First-principles data

Crystal; Space group; Case; Theory; Substitution energy [eV]
MoSi7C8; I-4m2; Bi at the Si position (BiSi) (site 2 of 2), 1 of 14 replaced; SevenNet-0 (machine-learned potential); 4.75